formula; space group; theory; result
Fe2Pd6Ge; Fmmm; r²SCAN; "average Bader charge of Fe 0.81 e; average Bader charge of Pd -0.35 e; average Bader charge of Ge 0.46 e"
Hf₂CrIr; Fm3̄m, No. 225; r²SCAN; "average Bader charge of Hf 1.44 e; average Bader charge of Cr -0.26 e; average Bader charge of Ir -2.62 e"
La₃Zn₄Al₂; C2/m, No. 12; r²SCAN; g(EF) 0.56 per eV per atom
TlMnCrCl₆; P312, No. 149; r²SCAN+U+rVV10 shifted to the HSE06 gap; "n⊥c (λ = 589 nm) 1.94; refractive index n in the crystallographic c direction at λ = 589 nm 1.97"
NaTl2PaS4; P2/m; r²SCAN+rVV10; "electron effective mass at 3° from [101] 1.5 m₀; electron effective mass me* along the b direction 3.8 m₀; electron effective mass at 11° from [101̄] 7.6 m₀"
LiRuF₅; C2/c, No. 15; r²SCAN shifted to the HSE06 gap; "calculated onset energy in excess of the band gap Eg 0.06 eV; lowest photon energy with direct absorption coefficient α_dir ≥ 10 μm⁻¹ 3.66 eV; direct-transition absorption coefficient α(589 nm) 0.00 per μm; η_max of an ideal 0.5 μm thick solar cell (direct transitions only) 4.2 %"
AgAsO2; C2; r²SCAN; "dNN(As–O) 1.70 angstrom; dNN(Ag–O) 2.32 angstrom"
HfNbZn₄; F4̄3m, No. 216; r²SCAN; "bare Drude plasma energy 2.60 eV; first (lowest) plasmon energy 15.36 eV; fraction of incident sunlight absorbed by an opaque specimen 44 %; daylight transmittance of a 10 nm film 26 %; avg. Im ε_inter for λ from 800 to 2500 nm 41"